Calculated properties

Formula	Case	Method	Remark	Result
NiCp2 adsorbed on Al-terminated Ni2Al3(10-11)	-	rev-vdW-DF2	this method missed its lab check	E_ads (negative if bound) -1.91 eV; formation energy, ΔE_form, using solid Ni, CH4 gas and H2 gas as references 11.00 eV
W(CO)6 at the mono-Cl-terminated Si(111) surface, one Cl per topmost Si	intact molecule, surface coverage 0.87 nm^-2	RPBE-D3//r2SCAN+rVV10	not checked against measurements	adsorption energy E_ads (negative = exothermic) -0.31 eV
SF6 on the clean rutile SnO2(110) surface	intact molecule, surface coverage 0.78 nm^-2	RPBE-D3//r2SCAN+rVV10	not checked against measurements; depends on the slab's thickness	adsorption energy E_ads (negative = exothermic) -0.25 eV
SiH2I2 on the fluorinated rutile TiO2(110) surface carrying 5.2 terminal and 5.2 bridging F atoms per nm²	intact molecule, surface coverage 0.87 nm^-2	RPBE-D3//r2SCAN+rVV10	not checked against measurements; the gap nearly closes, so it's sensitive to the cell and method; depends on the slab's thickness; the surface is metastable, as it has a lower form; at best metastable, as a reacted form is lower in r2SCAN+rVV10	adsorption energy E_ads (negative = exothermic) -0.45 eV
Ru(acac)2(CO)2 adsorbed on Al/Ru-terminated RuAl(110)	acac: acetylacetonate	RPBE//rev-vdW-DF2	the same calculation in rev-vdW-DF2 missed its lab check	E_ads (negative if bound) 0.20 eV; formation energy referenced to solid Ru and gas-phase CH4, H2O and H2 16.66 eV
WF6 on beta-Si3N4 (10-10) having 4.5 NH2/nm² plus 4.5 NH/nm²	intact molecule, surface coverage 0.76 nm^-2	r2SCAN+rVV10	not checked against measurements; a bond of the surface opens	adsorption energy E_ads (negative = exothermic) -1.27 eV
MoO2Cl2 on a GaN(0001) slab with 75% as many Cl as top Ga atoms	intact molecule, surface coverage 0.95 nm^-2	HSE06-D3//r2SCAN+rVV10	not checked against measurements; distant slab atoms move, so it may depend on the cell's size; the slab has an unscreened polarization field	adsorption energy E_ads (negative = exothermic) -0.85 eV
SiCl4 adsorbed on the mixed cobalt/silicon-terminated (100) face of CoSi already covered with 6.8 chlorine atoms per square nanometer	supercell area of 1.17 nm²	RPBE//rev-vdW-DF2	the same calculation in rev-vdW-DF2 missed its lab check on clean surfaces	E_ads (negative if bound) 0.28 eV
SiH3N(CH3)2 on the Ni-precovered (7.8 atoms nm⁻²), Ni/Si-terminated NiSi(111) surface	supercell area of 1.16 nm²	optB88-vdW//rev-vdW-DF2	the same calculation in rev-vdW-DF2 missed its lab check on clean surfaces; an adsorbed state may be short-lived; it may split as it lands	E_ads (negative if bound) -2.25 eV
ZrCp(NMe2)3 adsorbed on amorphous Al2O3 with 7.2 F per nm²	intact molecule, surface coverage 0.45 nm^-2	ωB97M-V//r2SCAN+rVV10	not checked against measurements; one small patch, and a learned potential made the glass; the surface is metastable, as it has a lower form; a bond of the surface opens	adsorption energy E_ads (negative = exothermic) -2.54 eV
AlCl adsorbed on the mixed aluminum/rhodium-terminated (110) face of RhAl already covered with 5.9 chlorine atoms per square nanometer	supercell area of 1.01 nm²	RPBE//rev-vdW-DF2	the same calculation in rev-vdW-DF2 missed its lab check on clean surfaces; an adsorbed state may be short-lived	E_ads (negative if bound) -1.87 eV; weakening of adsorption relative to the clean surface (positive if weaker) 0.80 eV
hexafluoroacetylacetone (enol) adsorbed on hydroxylated wurtzite ZnO(0001), with 5.6 bridging OH per nm²	intact molecule, surface coverage 0.92 nm^-2	HSE06-D3//r2SCAN+rVV10	not checked against measurements; the slab has an unscreened polarization field; a bond of the surface opens	adsorption energy E_ads (negative = exothermic) -2.51 eV
NO adsorbate on Ru(0001) with an existing adlayer of 1.9 C5H4Me per nm²	supercell area of 1.59 nm²	rev-vdW-DF2	this method missed its lab check on clean surfaces	E_ads (negative if bound) -3.02 eV
HCOOH(ads) on bare monoclinic-phase HfO2(001)	intact molecule, surface coverage 0.95 nm^-2	rev-vdW-DF2//r2SCAN+rVV10	the surface is metastable, as it has a lower form; at best metastable, as a reacted form is lower in r2SCAN+rVV10; a bond of the surface opens	adsorption energy E_ads (negative = exothermic) -2.40 eV
MeOH adsorbed on fluorinated MgO(111), with 13.1 bridging F per nm²	intact molecule, surface coverage 1.09 nm^-2	r2SCAN+rVV10	not checked against measurements	adsorption energy E_ads (negative = exothermic) -0.22 eV
BH2I* on Mo(111)	-	r2SCAN+rVV10//rev-vdW-DF2	the same calculation in rev-vdW-DF2 missed its lab check; some starts fell apart, so it may be short-lived	E_ads (negative if bound) -0.72 eV; formation energy (gas-phase references: BH3, HI, H2) -1.42 eV
O3 adsorbed on GaAs(110), with one OH on each top Ga and one H on each top As	coverage 0.74 per nm², intact	HSE06-D3//r2SCAN+rVV10	not checked against measurements; the surface is metastable, as it has a lower form; at best metastable, as a reacted form is lower in r2SCAN+rVV10; a bond of the surface opens	adsorption energy E_ads (negative = exothermic) -1.64 eV
NH2 at the mono-Cl-terminated Ge(111) surface, one Cl per topmost Ge	intact molecule, surface coverage 0.80 nm^-2	rev-vdW-DF2//r2SCAN+rVV10	not checked against measurements; distant slab atoms move, so it may depend on the cell's size	adsorption energy E_ads (negative = exothermic) -1.16 eV
atomic chlorine adsorbed on the Si-terminated (111) surface of NiSi2 with 15.6 preadsorbed nickel atoms per nm²	supercell area of 1.15 nm²	RPBE//rev-vdW-DF2	the same calculation in rev-vdW-DF2 missed its lab check on clean surfaces	E_ads (negative if bound) -2.77 eV; weakening of adsorption relative to the clean surface (positive if weaker) 0.44 eV
Mo(N(CH3)2)4 adsorbed on Si-terminated tetragonal MoSi2(112) precovered with 1.2 N(CH3)2 per nm²	supercell area of 1.65 nm²	r2SCAN+rVV10//rev-vdW-DF2	the same calculation in rev-vdW-DF2 missed its lab check on clean surfaces	E_ads (negative if bound) -3.45 eV
ScBr3 on the Al/Sc-terminated (111) surface of Al3Sc at an initial CH3 coverage of 8.6 nm⁻²	supercell area of 1.16 nm²	rev-vdW-DF2	this method missed its lab check on clean surfaces; the layer rearranges into a higher form than its reference, and a lower one may exist	E_ads (negative if bound) -1.52 eV
SiHCl3 on Si-terminated C54 TiSi2(111) with preadsorbed CH3 (8.8 nm⁻²)	supercell area of 1.36 nm²	optB88-vdW//rev-vdW-DF2	the same calculation in rev-vdW-DF2 missed its lab check on clean surfaces; the surface itself rearranges; may include a further rebuilding of the surface	E_ads (negative if bound) -0.51 eV
adsorbed SiH4 on tetragonal WSi2(112) (Si termination, 8.0 Cl/nm² preadsorbed)	supercell area of 1.24 nm²	optB88-vdW//rev-vdW-DF2	the same calculation in rev-vdW-DF2 missed its lab check on clean surfaces; the surface itself rearranges; the layer rearranges into a lower form than its reference; may include a further rebuilding of the surface	E_ads (negative if bound) -0.32 eV; weakening of adsorption relative to the clean surface (positive if weaker) -0.04 eV
HBr adsorbed on low-cristobalite SiO2(101) with a surface Si–H density of 4.9 nm⁻²	intact molecule, surface coverage 0.61 nm^-2	HSE06-D3//r2SCAN+rVV10	not checked against measurements	adsorption energy E_ads (negative = exothermic) -0.29 eV